DFT results

formula & space group & case & method & remark & result & measured \\
\hline
Nb3Si2 & P4/mbm & - & r2SCAN & - & bulk modulus 203 GPa & - \\
Nd1 Te3 Tm1 & No. 62 & - & r²SCAN+rVV10 & 4f moments left out & net magnetic moment 0.0 μB/atom & - \\
AlB2-type TaB$_2$ & - & (10$\bar{1}$1)-oriented surface & PBEsol & - & work function 4.5 eV & TaB2 (P6/mmm): work function 4.09 eV (298 K) \\
Ag4 Ba1 Te3 & No. 123 & - & r²SCAN+rVV10, harmonic & - & lowest phonon among the waves that double the cell (negative if imaginary) by r2SCAN 11 cm⁻¹; highest phonon at Γ without the LO shift by r2SCAN 141 cm⁻¹; lowest optical phonon at Γ (negative if imaginary) by r2SCAN 20 cm⁻¹; mean phonon frequency by r2SCAN 76 cm⁻¹; zero-point energy by r2SCAN 14.2 meV per atom; ratio of the lowest phonon gap's upper edge to its lower (1 if there is no gap) by r2SCAN 1 & - \\
Mo1 N1 Ta1 & No. 129 & - & r2SCAN & - & ratio of the second-greatest to the greatest of the three principal plasma energies 1; share of sunlight that a flat surface absorbs 43 %; transmittance of daylight through a film 10 nm thick 24 %; plasmonic quality −ε1/ε2 at 633 nm 0.00; reflectance at 633 nm 61 %; contrast of the reflectance between polarisations at 633 nm 14 points & - \\
Ba1 Bi1 Sn2 & No. 123 & - & r²SCAN+rVV10 & - & formation energy -0.5 eV/atom & - \\
ThCo2Ni3 & Cmmm & (201) surface & r2SCAN & - & surface energy 2.0 J/m2 & - \\
NaC10NF14 & P-1 & - & HSE06 & - & computed least direct gap 5.07 eV & - \\
As1 Sb3 Te3 & No. 166 & - & r²SCAN+rVV10 & - & volume 31 Å³/atom & - \\
SrAg3F6 & P21/c & - & HSE06 & - & computed least direct gap 1.66 eV & - \\
SrZn4Ge2 & Cmmm & (061) surface & r2SCAN & - & surface energy 0.7 J/m2 & - \\
In2 La1 Ni2 & No. 129 & - & r2SCAN & - & net magnetic moment 0.0 μB/atom & - \\
Y3Pd2 & R-3 & - & r2SCAN & - & net magnetic moment 0.0 μB/atom & - \\
Co1 Ga3 Sc1 & No. 221 & - & r2SCAN & - & bulk modulus 107 GPa & - \\
Bi1 La1 Te1 & No. 129 & - & r²SCAN+rVV10 & - & volume 33 Å³/atom & - \\
Al2 Au1 Sc1 & No. 63 & - & r2SCAN & - & spin polarisation of the current, negative for the minority spin 0.00 %; lowest plasma frequency of any direction 3.35 eV; highest plasma frequency of any direction 3.88 eV; resistivity times mean free path 21.8 10⁻¹⁶ Ω m²; resistivity times mean free path, along the best axis 18.0 10⁻¹⁶ Ω m²; resistivity times mean free path, along the worst axis 28.0 10⁻¹⁶ Ω m² & - \\